DFT results

compound; symmetry; method; remark; net moment [μB/atom]; expt.
NbTi5ScN7; R-3m; GGA-PBEsol; -; 0.0; -
Al2GaAs3; I-4m2; r2SCAN+rVV10; -; 0.0; -
ZrYAsS; P4/nmm; r²SCAN; -; 0.0; -
CaCo3O6; Cmcm; r²SCAN; the magnetic order is undecided; 0.0; -
AlB12C6N10; Pmm2; r²SCAN; -; 0.0; -
Zr32BC24N7; Pmmm; r²SCAN; -; 0.0; -
CuGePSe; Pca2_1; r²SCAN; -; 0.0; -
Al5Ni29P5; P4mm; r²SCAN; the magnetic order is undecided; 0.1; -
Ni4MgO5; P6_3/mmc; r2SCAN+U; -; 0.0; -
Hf2TiC3; P-3m1; r²SCAN; -; 0.0; -
B1 zinc(II) oxide; -; r²SCAN; -; 0.0; "ZnO (P63mc): saturation moment per atom = 0.0045 μB (298 K, defect-induced magnetism, 480 nm thick film, maximum versus thickness; bulk is diamagnetic, SQUID magnetometry)"
CuPd4Ni; P-3m1; r²SCAN; the magnetic order is undecided; 0.0; -
Y5BaSb2Te4; P4/mmm; r²SCAN; -; 0.0; -
Mn2GeO6; Cmmm; r²SCAN; -; 0.0; -
ZnMgO2; R-3m; HSEsol; -; 0.0; -
LiPdBi; P63/mmc; r2SCAN+rVV10; -; 0.0; -
Zr3GdN4; Pm-3m; r²SCAN; -; 0.0; -
Mg4Al6Te13; I-43m; r2SCAN+rVV10; -; 0.0; -
trinickel boride (Ni3B); Pnma; r²SCAN; -; 0.0; -
magnesium sulphate (MgSO4); I4_1/amd; r²SCAN; -; 0.0; -
NbZn4Li3Se4S4; P-4; r²SCAN; -; 0.0; -
La2Th3CN4; R-3m; r²SCAN; -; 0.0; -
Al2OsRuSi; I4mm; r²SCAN; -; 0.0; -
B17PN18; P-6m2; HSE06+D3; -; 0.0; -
GaAlB2O6; Cc; r²SCAN; -; 0.0; -
NH4InSeS; C2; r2SCAN+rVV10; -; 0.0; -
Ra2AuI3; P21/m; r2SCAN+rVV10; -; 0.0; -
Ga8SbAs7; F-43m; HSE; -; 0.0; -
Sn2AuNi; P-3m1; r²SCAN; -; 0.0; -
W2VTiC4; R-3m; r²SCAN; -; 0.0; -
Ni9Pd2B10; Pm-3m; r²SCAN; -; 0.0; -
Mo3Te3S; R-3; rev-vdW-DF2; -; 0.0; -